## MgZrN2 in #141
r²SCAN, averaged at 300 K results
mean hole effective mass mh*: 0.60 m0

## HfSnS3 in #62
r²SCAN+rVV10, averaged at 300 K results
mean hole effective mass mh*: 0.75 m0

## gold(I) iodide in #67
r²SCAN+rVV10, averaged at 300 K results
mean hole effective mass mh*: 0.42 m0

## ZnIn4SeS4 in #160
r²SCAN+rVV10, averaged at 300 K results
mean hole effective mass mh*: 0.67 m0

## Cd2AlSbSe2 in #44
a calculation of effective masses (r²SCAN on HSE06's structure, without spin-orbit coupling) results
mean hole effective mass mh*: 0.36 m0
electron DOS mass: 0.11 m0
lightest principal electron mass: 0.11 m0
maximum directional electron effective mass: 0.12 m0
energy of the next band above the CBM at the same k-point, relative to the CBM: 1.92 eV
hole density-of-states effective mass: 0.97 m0

## antimony telluride in #164
r²SCAN, averaged at 300 K results
mean hole effective mass mh*: 0.14 m0
experiment: Sb2Te3 (R-3m): hole mass 0.34 m_e (lower valence band, pocket principal axis m2)

## Tl2HfS3 in #11
r²SCAN+rVV10, averaged at 300 K results
mean hole effective mass mh*: 0.42 m0

## Tl2FeGaSe4 in #115
r²SCAN+rVV10, averaged at 300 K results
mean hole effective mass mh*: 0.85 m0

## Ra2Pb(BO3)2 in #12
r²SCAN, averaged at 300 K results
mean hole effective mass mh*: 1.30 m0

## MgCd2As2 in P-3m1
r²SCAN+rVV10, averaged at 300 K results
mean hole effective mass mh*: 0.53 m0

## Na2Sb4O7 in #15
r²SCAN, averaged at 300 K results
mean hole effective mass mh*: 2.10 m0

## thallium bismuth telluride in #166
r²SCAN, averaged at 300 K results
mean hole effective mass mh*: 0.18 m0

## CuAlGeSiAs4 in #82
r²SCAN, averaged at 300 K results
mean hole effective mass mh*: 0.34 m0

## cesium zirconate in #63
r²SCAN+rVV10, averaged at 300 K results
mean hole effective mass mh*: 3.74 m0

## HgGa4As4Se in #160
r²SCAN+rVV10, averaged at 300 K results
mean hole effective mass mh*: 0.44 m0

## Cd3Se2Br2 in #115
r²SCAN+rVV10, averaged at 300 K results
mean hole effective mass mh*: 1.01 m0

## DyCrO3 in Pnma
r²SCAN+U, averaged at 300 K results
mean hole effective mass mh*: 3.74 m0

## Ca2Sn in Pnma
r²SCAN+rVV10, averaged at 300 K results
mean hole effective mass mh*: 0.35 m0

## ordered In0.75Al0.25Se in #160
r²SCAN+rVV10, averaged at 300 K results
mean hole effective mass mh*: 0.37 m0

## ThTe2I2 in #2
r²SCAN, averaged at 300 K results
mean hole effective mass mh*: 1.92 m0

## Ba2ZnWO6 in Fm-3m
a calculation of effective masses (r²SCAN on HSE06's structure, without spin-orbit coupling) results
mean hole effective mass mh*: 1.06 m0
electron DOS mass: 3.47 m0
lightest principal electron mass: 1.58 m0
maximum directional electron effective mass: 1.58 m0
energy of the next band above the CBM at the same k-point, relative to the CBM: 1.00 eV
hole density-of-states effective mass: 9.88 m0

## GeAsP in #26
r²SCAN, averaged at 300 K results
mean hole effective mass mh*: 0.70 m0

## defect chalcopyrite CdAl2Te4 in I-4
r²SCAN+rVV10, averaged at 300 K results
mean hole effective mass mh*: 0.81 m0

## TlBa2BiS4 in #12
r²SCAN+rVV10, averaged at 300 K results
mean hole effective mass mh*: 0.38 m0

## Ca2Fe2N3 in #12
r²SCAN, averaged at 300 K results
mean hole effective mass mh*: 1.46 m0

## cubic Cs2NaSbCl6
r²SCAN+rVV10, averaged at 300 K results
mean hole effective mass mh*: 2.48 m0

## CdI2-type germanium disulfide
r²SCAN+D4, averaged at 300 K results
mean hole effective mass mh*: 0.57 m0

## TlTaO3 in #221
r²SCAN+rVV10, averaged at 300 K results
mean hole effective mass mh*: 0.513 m0

## ordered Mg0.5Zn0.5SnO3 in #146
a calculation of effective masses (r²SCAN on HSE06's structure, without spin-orbit coupling) results
mean hole effective mass mh*: 3.24 m0
electron DOS mass: 0.27 m0
lightest principal electron mass: 0.27 m0
maximum directional electron effective mass: 0.29 m0
energy of the next band above the CBM at the same k-point, relative to the CBM: 3.78 eV
hole density-of-states effective mass: 5.40 m0

## CdInPS in Pmn21
a calculation of effective masses (r²SCAN on HSE06's structure, without spin-orbit coupling) results
mean hole effective mass mh*: 0.39 m0
electron DOS mass: 0.11 m0
lightest principal electron mass: 0.12 m0
maximum directional electron effective mass: 0.12 m0
energy of the next band above the CBM at the same k-point, relative to the CBM: 1.53 eV
hole density-of-states effective mass: 1.22 m0

## BiMg3Br3 in #221
r²SCAN+rVV10, averaged at 300 K results
mean hole effective mass mh*: 0.62 m0

## NaMnAs in P4/nmm
r²SCAN, averaged at 300 K results
mean hole effective mass mh*: 0.69 m0